DFT results

Within r²SCAN on r²SCAN+rVV10 geometries, a free-standing (101) film of 6 cation layers cut from tetragonal (P42/nmc) ZrO2 (indexed on a 3.6 × 3.6 × 5.2 Å cell, bare, doped with 1 Sn for Zr per 45 Å² cell, dopants in the outermost cation layer) (remark: not checked against measurements) is found to have a solution energy (taking up rutile SnO2 and giving off monoclinic ZrO2) of 0.363 eV per Sn and a dopant-induced shift in the vacuum-level step ΔE_vac (dopant side minus far side) of -0.01 eV.